With transition-state theory on ωB97M-V//PBE0-D3(BJ) with Lindemann falloff, we obtain for the gas-phase reaction SiF(CH3)3 → SiF(CH2)(CH3) + CH4 (remark: this method missed its lab check on main-group rates) a log10 of the rate constant in s⁻¹ at 300 °C in 100 Pa of N2 of -19.9.
Calculations on cyclo[CCH(O)CH2CHCHCH]* + O* → cyclo[CCH(O)CHCHCHCH]* + OH* on Ru(10-11) with harmonic transition-state theory on optB88-vdW//rev-vdW-DF2 (remark: the same calculation in rev-vdW-DF2 missed its lab check on barriers; a much lower path may exist) yield a lg(kf/s⁻¹) at 200 °C, site-normalised, unit coverages of -2.8, a lg(kf/s⁻¹) at 300 °C, site-normalised, unit coverages of 0.1, a lg(kf/s⁻¹) at 400 °C, site-normalised, unit coverages of 2.1 and a log10(k_rev/s⁻¹) at 300 °C, per site at unit coverages of 0.9.
Calculations on Al_Mg in MgO (magnesium oxide) [Fm-3m] (minimum-energy configuration at every charge state) with DFT (r2SCAN) (remark: not checked against measurements) yield a ΔV_rel (q = +1, EF = EV) of -3.2 Å³, a relaxation volume at charge +1, Fermi level at the bottom of the conduction band of 6.6 Å³, a biaxial strain coefficient of the formation energy ((001) plane, tensile strain positive) in charge state +1, Fermi energy at the valence-band maximum of 46 meV/% and a linear coefficient of E_f(ε) for uniaxial stress in the [110] direction, ε > 0 in tension, charge state +1, εF at the VBM of 22 meV/%.
With HSE06 at r2SCAN's lattice, we obtain for a vacancy of O next to interstitial H in HfZrO4 [Pc] (polar orthorhombic phase, Hf and Zr in alternate (001) planes, charge -1, at a 4-fold site of O, C1 symmetry, local vibrational mode: the 2nd highest of 2) a harmonic wavenumber of 1147 cm-1.
Calculations on the reaction N2H4* → 2 NH2* on Rh(111) precovered with 4.0 NH per nm² (1.01 nm² cell) with harmonic transition-state theory on r2SCAN+rVV10//rev-vdW-DF2 (remark: the same calculation in rev-vdW-DF2 missed its lab check on clean surfaces' barriers; the slab's lower magnetic state isn't used) yield a log10 k_fwd (s⁻¹) at 200 °C of 7.9, a log10 k_fwd (s⁻¹) at 300 °C of 8.7, a log10 k_fwd (s⁻¹) at 400 °C of 9.2 and a log10(k_rev/s⁻¹) at 300 °C, per site at unit coverages of -2.8.
With DFT-PBEsol, we obtain for the polar Pca2₁ phase of HfO2 with 3.12 cat.% Lu and 3.12 cat.% Ta (all stresses relaxed to zero, one SQS model Hf30LuTaO64, homogeneous (not domain-wall) switching with polar and spacer layers swapped) (remark: the same calculation in r2SCAN+rVV10 missed its lab check; another path to the same state is lower; real films switch at far lower fields) an intrinsic coercive field from the maximum slope of the switching path, forward of 15.4 MV/cm and a homogeneous-switching coercive field from the path's steepest slope, backward of 15.9 MV/cm.
Calculations on an O atom (bonded to 1 In, 1 Ga and 2 Zn; 3.81 Å from the defect) at interstitial H (charge -1; as H on metal; nearest metals Ga at 1.7 Å, Zn at 1.8 Å, Zn at 2.7 Å, Ga at 3.0 Å and Ga at 3.1 Å) in amorphous In-Ga-Zn oxide (In:Ga:Zn = 2:2:1) with DFT (r2SCAN) (remark: such values missed their lab check; a learned potential made the glass; usually not the lowest form at this charge) yield a nuclear quadrupole coupling constant C_Q of ¹⁷O of 4.56 MHz and a ηQ of 0.48.
Calculations on a Ga atom (bonded to 5 O; to 4 O without the defect; 3.03 Å from the defect) at an O vacancy holding two H (charge 0; as two H on metals; the missing O was bonded to 2 In, 1 Ga and 1 Zn; nearest metals In at 2.1 Å, In at 2.1 Å, Ga at 2.3 Å, Zn at 2.8 Å and Ga at 3.3 Å) in amorphous 3:1:2 indium-gallium-zinc oxide with DFT (r2SCAN) (remark: such values missed their lab check; a learned potential made the glass; includes a lasting rearrangement of the glass) yield a ⁷¹Ga NMR quadrupolar coupling parameter C_Q of 22.3 MHz and a ηQ of 0.18.
With r2SCAN+rVV10//PBE0-D3(BJ), we obtain for the gas-phase reaction Zn(C2H5)(hfac) → Zn(hfac) + C2H5 (hfac: hexafluoroacetylacetonate) (remark: not checked against measurements) a molar enthalpy of reaction at 298 K of 263.2 kJ/mol.
With rev-vdW-DF2, we obtain for WF6 on the (110) surface of tungsten (remark: an adsorbed state has a lower form, perhaps behind a barrier; some starts fell apart, so it may be short-lived) a shortest F-W distance (adsorbate F, surface W) of 2.18 Å and a length of the longest W-F bond within the adsorbed species of 1.99 Å.
With RPBE on rescaled r2SCAN geometries, we obtain for an added hydrogen atom in amorphous Pd78Cu6Si16 (without zero-point correction, top of the lowest-barrier long-range migration path in one cell, palladium neighbors at 1.70, 1.74 and 1.75 Å) (remark: the same calculation in r2SCAN missed its lab check on diffusion barriers; for H in metallic glasses such barriers are mostly above the measured ones; a learned potential made the glass) a permeation activation energy EP per atom with respect to H2 gas of 0.24 eV.
Calculations on Ta diffusing by the vacancy mechanism in TiAl3 (titanium trialuminide) [I4/mmm] (occupying the Al lattice site, associated with a missing Al atom) with RPBE on r2SCAN geometries (remark: not checked against measurements; a lower, disordered structure isn't counted; an upper bound; activation energies built on it missed their lab check) yield a barrier to migration parallel to the (001) plane of 1.29 eV, an upper-bound activation energy for migration in three dimensions of 1.78 eV and a highest saddle-point energy for solute jumps, relative to the most stable solute–vacancy pair of 0.91 eV.
Calculations on (dimethylamino)trimethylsilane adsorbed on amorphous Si3N4 with 4.3 NH2 and 4.3 NH per nm² (1.16 nm² cell, gas at 10 Pa) with transition-state theory on ωB97M-V//r2SCAN+rVV10 (remark: not checked against measurements; one patch of a glass that a learned potential made; the slab has a lower form) yield a log10 of the equilibrium fractional coverage by the intact molecule at 250 °C, ignoring reactions of -7.0.
With LAK with a full core hole on r2SCAN geometries, we obtain for an O atom (neighbours In at 2.08 Å (which has 5 O), In at 2.13 Å (6 O), In at 2.16 Å (5 O); 2.86 Å from the defect) at an O vacancy (charge 0; the missing O was bonded to 2 In and 2 Zn; nearest metals Zn at 1.6 Å, Zn at 1.9 Å, In at 2.1 Å, In at 2.5 Å and Ga at 3.4 Å) in amorphous In-Ga-Zn oxide (In:Ga:Zn = 2:1:1) (1 eV broadening, energy scale calibrated to ZnO's measured peak) (remark: not checked against measurements; a learned potential made the glass) an O K-edge absorption intensity at the top of peak 1 of 3 (as a cross section) of 1.15 Mb, an O K-edge XAS intensity at the top of peak 2 of 3 (as a cross section) of 0.58 Mb and a photoabsorption cross-section σ at the 3rd of 3 O K-edge peaks of 0.49 Mb.
With rev-vdW-DF2, we obtain for the reaction SiHF2* → SiF2* + H* on Ir(111) (remark: this method missed its lab check; the saddle is mainly another motion than the bond's breaking) a barrier height from the adsorbed reactant to the transition state of 0.05 eV.
With DFT (r2SCAN), we obtain for a Ga atom (neighbours O at 1.82, 1.85 and 1.88 Å; H at 1.62 Å; nearest metal Zn at 2.96 Å; 1.62 Å from the defect) at an O vacancy holding two H (charge +2; as one H on metal and a hydroxyl; the missing O was bonded to 2 In, 1 Ga and 1 Zn; nearest metals Zn at 2.0 Å, Ga at 2.1 Å, In at 2.6 Å, In at 2.7 Å and Ga at 3.3 Å) in underdense amorphous InGaZnO4 of density 4.75 g/cm³ (remark: such values missed their lab check; a learned potential made the glass) a ⁷¹Ga NMR quadrupolar coupling parameter C_Q of 14.8 MHz and a ηQ of 0.59.
Calculations on the reaction SiF3I(a) → SiF3(a) + I(a) on RhSi(011) in the MnP structure with Si termination (axes b < a < c) with r2SCAN+rVV10//rev-vdW-DF2 (remark: the same calculation in rev-vdW-DF2 missed its lab check) yield a barrier height from the adsorbed reactant to the transition state of 0.46 eV and an apparent activation barrier, referenced to the gas-phase reactant of -0.05 eV.
Calculations on Tc_Si in diamond cubic silicon [Fd-3m] (charge 0, spin 1/2, about D2d symmetry, nucleus: Tc with 4 Si at 2.37 Å, part of the defect and with the most spin) with DD-PBE0 on HSE06 geometries (remark: transition-metal guests' couplings missed their lab check; the orbital term is left out, and may be large) yield an isotropic ⁹⁹Tc hyperfine coupling a of -125 MHz and an axial ⁹⁹Tc hyperfine coupling b (A∥ = a + 2b) of 87.3 MHz.
Calculations on HCl adsorbate on a bare β-Ga2O3(010) slab (coverage 0.73 per nm², reacted: split into Cl (on Ga) and H (on O), 1 Cl-H bond opened) with rev-vdW-DF2//r2SCAN+rVV10 (remark: not checked against measurements; the surface is metastable, as it has a lower form; other products may be lower) yield a reactive adsorption energy relative to the gas-phase molecule (negative = exothermic) of -2.74 eV.
Calculations on the gas-phase reaction Rh2Cl2(PF3)4 → 2 RhCl(PF3)2 with ωB97M-V//PBE0-D3(BJ) (remark: not checked against measurements) yield a dissociation enthalpy (T = 298 K) of 234.4 kJ/mol.
With RPBE//rev-vdW-DF2, we obtain for the reaction AlCpI* → Al(Cp)* + I* on Al-terminated θ-CuAl2(001) (remark: this method puts whole depositions too far uphill) a reaction energy with each species adsorbed separately of 0.01 eV.
Calculations on the reaction of PtCl2(CO)2 with Si2H6 to form Pt(SiH3)Cl(CO)2 and SiH3Cl in the gas phase with PW6B95-D3(BJ)//ωB97X-D3(BJ) (remark: not checked against measurements) yield an enthalpy change from reactants to products at 298 K of -109.1 kJ/mol.
Calculations on the reaction Y-O-H* + Hf(NMe2)4 → Y-O-Hf(NMe2)3* + HNMe2 (next cycle's ligand exchange; following O-H* + YCp3 → O-Y(C5H5)2* + CpH and then O-Y(C5H5)2* + H2O → O-Y(C5H5)(OH)* + CpH and then O-Y(C5H5)(OH)* + H2O → O-Y(OH)2* + CpH; the grafted Y is bonded to three O and one OH of the surface) on α-cristobalite SiO2(101) with 4.9 Q3 silanols (single Si-OH) per nm² (slab model with a 1.63 nm² lateral cell) with transition-state theory on rev-vdW-DF2//r2SCAN+rVV10 (remark: r2SCAN+rVV10 missed its lab check on barriers; a barrierless path may exist; a lower path may exist; a surface group had already gained or lost an atom, unlike in the equation; the reference surface relaxed to a lower form; the starting fragment isn't quite the equation's) yield a log10 of the rate constant in s⁻¹ from the adsorbed state at 100 °C of 11.0, a log10 of the rate constant in s⁻¹ from the adsorbed state at 200 °C of 11.4, a log10 of the rate constant in s⁻¹ from the adsorbed state at 300 °C of 11.6 and a log10 of the rate constant in s⁻¹ from the adsorbed state at 400 °C of 11.7.
Calculations on 3C-SiC (space group F-43m) doped with 1.5×10²¹ cm⁻³ Sb occupying 3.12% of the C sites (periodic neutral impurities, r2SCAN lattice of the undoped host) with DFT (r2SCAN) (remark: the same calculation in HSE06 missed its lab check) yield a relative shift in the optical (conductivity) effective mass caused by the spin–orbit interaction (undoped host, rigid-band model, matched electron concentration) of 0.0 %.